Computed values

At the HSE06-D3(BJ) on r2SCAN+rVV10 geometries level, one N2 molecule on free-standing monolayer h-BN with a divacancy (remark: r2SCAN+rVV10 missed its lab check on the few such cases measured; the molecule can also react with the sheet) shows an Ead at the equilibrium physisorption distance (negative means bound) of -0.114 eV.

At the hybrid DFT (HSE06) level, Mg_Si-N_C in 4H-carborundum (4H polytype, charge +1, spin 1, on the hexagonal site of C and the quasi-cubic site of Si, about Cs symmetry, nucleus: Si with 4 C at 1.85 to 1.88 Å, 1.85 Å from the atom with the most spin, mean of 2 alike, the higher in isotropic coupling's size of 2 such) shows an atomic spin population (Voronoi partitioning) of -0.002 electrons, an atomic s spin population ρs (PAW sphere) of -0.003 electrons, a PAW-sphere p spin population of the atom of -0.006 electrons and a d-orbital spin population in the atom's PAW sphere of 0.007 electrons.

At the r2SCAN+rVV10 level, monoclinic (P21/c) Hf0.5Zr0.5O2 with uncompensated vacancies on 1.56% of the O sites (clamped to the polar phase's (001) plane at +2% biaxial strain, in its own lowest orientation, one quasi-random Hf16Zr16O63 cell) (remark: not checked against measurements) shows a ΔE vs. polar Pca21 film of -63.2 meV per formula unit.

According to r2SCAN with semicore states, a Ga atom (bonded to 4 O at 1.85 to 1.90 Å) in amorphous 3:2:1 indium-gallium-zinc oxide (defect-free, quenched sample 4) (remark: such values missed their lab check; a learned potential made the glass) has a ⁷¹Ga quadrupolar coupling constant C_Q of 16.5 MHz.